First-principles data

Compound	Space group	Case	Functional	net spin within the atom's Voronoi cell [electrons]
zinc-blende SiGe	No. 216	niobium replacing silicon, an ordered alloy, charge -1, spin 1, about Td symmetry, nucleus: Si with 4 Ge at 2.40 Å, 6.79 Å from the atom with the most spin, mean of 12 alike, the lower in isotropic coupling's size of 2 such	PBEsol on HSE06 geometries	0.001